Q: What does r²SCAN on HSE06 geometries give for the Fe_i–In_Si center in diamond cubic silicon (charge 0, spin 3/2, about C2v symmetry, nucleus: Si with 4 Si at 2.35 to 2.39 Å and 1 Fe at 2.81 Å, 2.81 Å from the atom with the most spin) (remark: the isotropic part lacks core polarization)?
A: The isotropic HFCC of ²⁹Si is -3.43 MHz and the anisotropic ²⁹Si hyperfine constant b (A∥ = a + 2b) is 0.96 MHz.